crystal, system, functional, remark, initial-state O 1s core-level shift ΔEB with respect to the perfect crystal for the atom at 1.0 Å from the defect centre [eV], initial-state O 1s core-level shift ΔEB with respect to the perfect crystal for the atom at 2.0 Å from the defect centre [eV], initial-state O 1s core-level shift ΔEB with respect to the perfect crystal for the atom at 2.1 Å from the defect centre [eV], initial-state O 1s core-level shift ΔEB with respect to the perfect crystal for the atom at 2.4 Å from the defect centre [eV], initial-state O 1s core-level shift ΔEB with respect to the perfect crystal for the atom at 2.6 Å from the defect centre [eV], initial-state O 1s core-level binding energy shift relative to pristine bulk for an atom 3.0 Å from the defect center (3rd highest value among 3 inequivalent site types at that distance) [eV]
monoclinic hafnium oxide, "complex of a Zr atom occupying a Hf lattice site and interstitial O, charge state -2", DFT-r2SCAN, such values missed their lab check, -1.30, -0.85, -0.56, -0.34, -0.30, -0.68